Calculated properties

formula  space group  case  theory  calculated band gap [eV]
NbTaO5  Pm  -  HSE06@PBE  3.60
Al2InPAs2  I-4m2  pressurized to 2 GPa  HSE06@PBE  2.01
ordered In0.5Al0.5P0.5As0.5  P3m1  -  HSE  1.41
HfS2 (hafnium(IV) sulfide)  -  2D sheet, uniaxial strain of +4% parallel to the shortest primitive vector  HSE  1.78